Simulation summary

When monoclinic NaGeSbO5 in No. 15 is calculated with r²SCAN, the u_rms(Sb) along a at 298 K is 0.061 Å, the √⟨u_b²⟩ of Sb at 298 K is 0.058 Å, the rms vibrational amplitude of antimony in the c direction at 298 K is 0.056 Å, the u_rms(O) along a at 298 K is 0.084 Å, the √⟨u_b²⟩ of O at 298 K is 0.084 Å and the rms vibrational amplitude of oxygen in the c direction at 298 K is 0.090 Å.

When spinel Co3Se4 is calculated with r²SCAN, the mean Co on-site force constant is 187 N/m and the mean Se on-site force constant is 164 N/m.